ordered CdSe0.5Te0.5 in P3m1, +3% biaxial strain in the (11-20) plane by r2SCAN -> volume per atom 33.0 A^3/atom